Calculated properties

- Na5BiF8 (space group C2/m, monoclinic): r2SCAN ⟨d⟩ from the Na site to its 6 NNs 2.499 angstrom
- NaAgO2 (space group C2/c, monoclinic): r2SCAN ⟨d⟩ from the Na site to its 6 NNs 2.448 angstrom
- Na2TlInBr4 (space group P2/m): r2SCAN ⟨d⟩ from the Na site to its 6 NNs 3.010 angstrom